compound & space group & lab value & theory & incompressibility [GPa] \\
\hline
ScNb2Se & P4/nmm & - & r²SCAN & 58 \\
WPbS4 & I4_1/a & - & r²SCAN+rVV10 & 42 \\
Cr3Ti3Ge2Si & P-62m & - & r²SCAN & 128 \\
HgLiNaO2 & P4/nmm & - & r²SCAN & 42 \\
Sn3NiCo3Zr3 & P3m1 & - & r²SCAN & 133 \\
Mn3Te4 & Cmmm & - & r²SCAN & 42 \\
Ba6Ca3SiSb2N2 & P-3m1 & - & r²SCAN+rVV10 & 35 \\
Mn2MgSe3 & P6_3/mcm & - & r²SCAN & 69 \\
BeMgH4 & Pnma & - & r²SCAN & 24 \\
B2O3 (boron trioxide) & Cc & B2O3 (amorphous): bulk modulus 12.1 GPa (293 K) & r²SCAN & 196 \\
Sn4GaSb & P6_3mc & - & r²SCAN+rVV10 & 47 \\
GaCoMn & P-3m1 & - & r²SCAN & 129 \\